DFT results

According to r²SCAN, interstitial In near the interface of amorphous HfO2 on amorphous InGaZn4O7 (0.4 Å into the amorphous HfO2 from interface 1, bonded to 4 O at charge +3, bonded to 3 O at charge +1) (remark: one site in one model; shallow levels aren't counted; includes a wider rearrangement of the stack; its depth differs with its charge) has an equilibrium charge state over the entire bandgap of amorphous InGaZn4O7 of 3 e. At the r²SCAN level, interstitial Zn near the interface of amorphous Al2O3 on amorphous InGaZn4O7 (6.9 Å into the amorphous InGaZn4O7 from interface 2, bonded to 4 O at charge +2) (remark: one site in one model; shallow levels aren't counted; includes a wider rearrangement of the stack; the defect moves or rebonds away from this site) shows an equilibrium charge state over the entire bandgap of amorphous InGaZn4O7 of 2 e.